Simulation summary

Q: What does DFT-r2SCAN give for interstitial H near the a-HfO₂/a-SiO₂ interface (4.0 Å inside a-HfO₂ from interface 1, coordinated by 1 O (q = +2) or 3 Hf (q = -1)) (remark: one site in one model; its depth differs with its charge; the same calculation in HSE06 missed its lab check)?
A: The transition level above valence band of amorphous HfO2 (+1/-1) is 3.10 eV.